Simulation summary

RaCe2Mn2O7 (I4/mmm, tetragonal) | r2SCAN+U | mean atomic volume: 14 A^3/atom